Compound & Space group & Case & Functional & Remark & Formation energy [eV per atom] & measured \\
\hline
In4SnSe8 & R3m & - & GGA-PBEsol & - & -0.44 & - \\
VZnInF6 & P312 & FM & DFT-LDA & - & -2.75 & - \\
Al3Cu2Pt & P-3m1 & - & GGA-PBEsol & - & -0.50 & - \\
Cu4Pt5Mo & P4/mmm & - & r²SCAN & - & -0.21 & - \\
Cd3Mg2Se3Te2 & R3m & - & TM & doubtful: it includes the strain energy of another functional's geometry & -0.68 & - \\
Ga2Ag6Ca & P4/mmm & - & GGA-PBEsol & - & -0.18 & - \\
WZr2Si2 & P4/mbm & - & TM & - & -0.87 & - \\
BiZrLu & P4/nmm & - & GGA-PBEsol & - & -0.54 & - \\
Ga2Cu3Pt3 & Pmmm & - & BEEF-vdW & - & -0.38 & - \\
BaSrZn6In & P-3m1 & P-3m1 order with 0% unlike pairs & r2SCAN+SOC & doubtful: it includes the strain energy of another functional's geometry & -0.22 & - \\
Cu2AgRu & P2/m & - & DFT-LDA & - & 0.37 & - \\
L12 Ni3Pt & - & FM & OFR2 & - & -0.07 & - \\
reidite (ZrSiO4) & - & - & GGA-PBEsol & - & -3.21 & ZrSiO4 (zircon, I41/amd): formation enthalpy -2033.4 kJ/mol (298 K) \\
AlGaInTe4 & P-4 & P-4-ordered, unlike-pair fraction 67% & vdW-DF2 & doubtful: it includes the strain energy of another functional's geometry & -0.31 & - \\
Al3Ga3InSb7 & R3m & - & DFT-LDA & - & -0.15 & - \\
YGe & F-43m & - & PET-OMAD-S (machine-learned potential) & - & 0.14 & - \\
CuZn2La2 & C2/m & - & DFT-LDA & - & -0.26 & - \\
GaAl2Zn3Co6 & Cmmm & - & GAM & doubtful: it includes the strain energy of another functional's geometry & -0.19 & - \\
GaSeCl & Pmmn & - & rev-vdW-DF2 & - & -0.73 & - \\
Ag2CdSiSTe3 & Cm & - & PET-MAD-S 1.6 (machine-learned potential) & - & -0.30 & - \\
C6H8Cl4Hg2N2 & P-1 & - & r2SCAN+D4 & - & -0.31 & - \\
SnPt2Si & P21/m & - & r2SCAN-L & doubtful: it includes the strain energy of another functional's geometry & -0.52 & - \\
Bi2Sn2Ca & R-3m & - & BEEF-vdW & doubtful: it includes the strain energy of another functional's geometry & -0.24 & - \\
Ni6PdPt2Co3 & Pmm2 & - & SevenNet-l3i5 (machine-learned potential) & - & -0.03 & - \\
Nb3TaRb4N8 & P-4 & - & GGA-PBEsol & - & -0.92 & - \\
NiRhVNb5 & Pmm2 & - & PET-OMat-S (machine-learned potential) & - & -0.15 & - \\
NpB2Si & R-3m & - & GGA-PBEsol & - & 0.41 & - \\
MnRb2CsO4 & I-42m & - & HSE & - & -1.53 & - \\
CaInZnSi2 & I-4m2 & - & mBEEF & - & -0.05 & - \\
Ir8Ag & I4/mmm & - & GGA-PBEsol & - & 0.18 & - \\
TiMnIr6 & P-6m2 & - & rev-vdW-DF2 & doubtful: it includes the strain energy of another functional's geometry & -0.41 & - \\
Ag3V & I4/mmm & - & MACE-MPA-0 (machine-learned potential) & not the ground state & 0.35 & - \\